DFT results

KNa2P3O9 [P-1] by r2SCAN → vibrational free energy at 50 K 86 meV atom⁻¹, vibrational free energy at 100 K 85 meV atom⁻¹, vibrational free energy at 200 K 74 meV atom⁻¹, vibrational free energy at 298 K 58 meV atom⁻¹, vibrational free energy at 600 K -26 meV atom⁻¹, vibrational free energy at 1000 K -189 meV atom⁻¹
Ni1 Se3 Si1 [C2/m] by r2SCAN+rVV10 → Se rms displacement from equilibrium along a, ⟨u_a²⟩^(1/2), at 298 K 0.151 Å, rms displacement of Se along the b axis at 298 K 0.091 Å, u_rms of Se along c at 298 K 0.125 Å